When the (F_i + N_O) complex in monoclinic HfO2 is calculated with PBE0 (remark: N_O–F_i(+3) can rearrange into a lower defect; the host may rearrange around N_O–F_i(+3); N_O–F_i can rearrange into a lower defect; F_i can rearrange into a lower defect), the binding energy Eb (positive means attraction) for (N_O–F_i)^3+ formed from N_O^4+ + F_i^- is 2.34 eV.
When Be1 Se2 Zn1(100) surface in Pna2_1 (top layer Be1 Se2 Zn1, then Be1 Se2 Zn1, from the bulk band edges) is calculated with r2SCAN, the ionization energy is 6.05 eV.
We ran r2SCAN on the (10-14) surface of MgCdO2 in R-3m (ending in O over MgCd) and found that its vertical relaxation of surface oxygen (negative towards the centre of the slab) is -0.02 Å.
When ordered Zr0.5Ti1.5Cu(001) surface in P4mm (top layer Cu, then Ti) is calculated with r2SCAN, the WF is 4.39 eV.
We ran HSE06 on the (Zn_In + Sn_In) complex in bixbyite In2O3 (remark: shallow levels aren't counted) and found that its highest charge state in which the defect is stable is 1 e and its minimum stable charge is 0 e.
We ran r2SCAN+U on Ca1 Co2 F6(10-11) surface in P-31m (top layer F, then F and Co) and found that its surface energy is 0.59 J/m2.
We ran r2SCAN with HSE06 band edges on a Co_Zr center in N2 O1 Zr2 in P1 (1a site at (0.53, 0.27, 0.33)) and found that its number of unpaired spins in charge state +2 is 3, its number of unpaired spins in charge state +1 is 2, its number of unpaired spins in charge state -1 is 4, its number of unpaired spins in charge state -2 is 3 and its number of unpaired spins in charge state -3 is 2.
When Pt1 Sb1 Y1(100) surface in F-43m (top layer Pt, then YSb, from the bulk band edges) is calculated with r2SCAN, the ionization energy is 4.19 eV.
When Ni1 O4 Zn2(110) surface in Imma (top layer Zn, then ZnNiO4 and, on the other side, top layer ZnNiO4, then Zn) is calculated with r2SCAN, the γ_avg is 1.04 J/m2 and the mean tensile surface stress τ (in-plane average) is 2.0 N/m.
When a Mn_In center in Cd1 In1 P1 S1 in R3m is calculated with r2SCAN+rVV10 with HSE06 band edges (remark: further charges may be stable), the number of unpaired spins in charge state 0 is 4 and the number of unpaired spins in charge state -1 is 5.
When Au1 Cu4 Dy1(100) surface in F-43m (top layer half a plane of Cu, then Au and, on the other side, top layer half a plane of Cu, then Dy) is calculated with r2SCAN, the γ_avg is 1.59 J/m2 and the mean tensile surface stress τ (in-plane average) is 1.2 N/m.
When the (0001) surface of Ba3CaNb2O9 in P-3m1 (ending in half a plane of Ca over Ba) is calculated with r2SCAN, the vertical relaxation of surface calcium (negative towards the centre of the slab) is -0.17 Å.